DFT results

Within r2SCAN, DyTmCu2O4 (space group P-3m1) is found to have an energy separation between the two highest valence bands of 0.00 eV.
Within r2SCAN+rVV10, monoclinic BaCuS$_{4}$Ta (space group P2$_{1}$/m) is found to have an energy separation between the two highest valence bands of 0.21 eV.
Within r2SCAN, InPO4 (space group I41/amd) is found to have an energy separation between the two highest valence bands of 0.05 eV.
tetragonal BiInPd$_{2}$Zr$_{2}$ (space group I-42d) was studied in r2SCAN, where its energy separation between the two highest valence bands equals 0.00 eV.
trigonal F$_{6}$GaNaZn (space group P-31c) was studied in r2SCAN, where its energy separation between the two highest valence bands equals 0.00 eV.
Within r2SCAN+rVV10, tetragonal FTl (space group P4/nmm) is found to have an energy separation between the two highest valence bands of 1.02 eV.
monoclinic F$_{8}$K$_{2}$LaTl (space group P2/m) was studied in r2SCAN, where its energy separation between the two highest valence bands equals 0.05 eV.
Within r2SCAN+rVV10, trigonal As$_{4}$Ba$_{3}$Cd$_{2}$Li$_{2}$ (space group P-3m1) is found to have an energy separation between the two highest valence bands of 0.00 eV.